We ran r²SCAN on GaGeRh2Y (I4mm, no. 107) and found that its average volume per atom is 17.5 Å³/atom.